DFT results

compound; symmetry; method; ΔE_vac across an isolated layer [eV]
TiS₃; P2₁/m, No. 11; vdW-DF-cx; 0.00
epsilon-InSe; -; r2SCAN+rVV10; 0.00
As₂Te₂S; R3̄m, No. 166; optB86b-vdW; 0.00
MoSeS; P3̄m1, No. 164; r2SCAN+D4; 0.75
InSbSe; Pm, No. 6; r2SCAN+rVV10; 0.51
Sb2Se2S; R-3m; r2SCAN+D4; 0.00
orthorhombic GeSe; -; r2SCAN+D4; 0.00
InGaSeS; P3̄m1, No. 164; vdW-DF3-opt2; 0.48